With r2SCAN with HSE06 band edges, we obtain for Mg incorporated on the Ga sublattice in ordered Ga0.25Al0.75N in P-43m, cubic (remark: further charges may be stable) an emission width at 300 K (electron capture at charge 0) of 0.54 eV.
Calculations on O incorporated on the P sublattice in pseudocubic Si3P4 in P-43m, cubic with r2SCAN with HSE06 band edges yield an emission width at 300 K (hole capture at charge 0) of 0.27 eV.
Calculations on an O vacancy in Hf2ON2 in P1, triclinic (site 1a at 0.52 0.99 0.7) with r2SCAN with HSE06 band edges (remark: further charges may be stable) yield an emission width at 300 K (hole capture at charge +1) of 0.52 eV.
Calculations on Mn incorporated on the Mg sublattice in Mg2HgZnS4 in I-42m, tetragonal with r2SCAN with HSE06 band edges (remark: Its formation energy is below zero at every Fermi level, so either the crystal takes up this defect in bulk, or a competing phase that would limit it isn't listed) yield an emission width at 300 K (electron capture at charge +1) of 0.36 eV.